cubic Sr$_3$CaO$_4$ [Pm$\bar{3}$m], arsenic dopant on an oxygen site (next to 2 Ca and 4 Sr), 1 out of 16 / r2SCAN50 / theoretical occupied-unoccupied gap 3.834 eV / net μ$_{spin}$ per cell 1 μB / max. atomic spin moment m$_s$ 0.590 μB
tetragonal Rb$_2$NiBr$_4$Cl$_2$ [I4/mmm], neutral rubidium vacancy, 36-atom host supercell / SOGGA / theoretical occupied-unoccupied gap 0.000 eV